Computed values

At the GGA-PBEsol level, LiLaMo$_{2}$O$_{8}$ (space group No. 82) shows a length of lattice vector a of 5.273 Å, a lattice constant c of 11.31 Å, a D$_{calc}$ of 4.920 g/cm3, a nearest-neighbor distance averaged over all atoms of 1.889 Å, a shortest bond length from O to its first coordination sphere of 1.777 Å and a longest O bond length in the first coordination shell of 1.782 Å.
According to PET-MAD-S 1.6 (machine-learned potential), Hf$_{3}$TiN$_{4}$ (space group No. 65) has a formation energy of -1.9 eV per atom.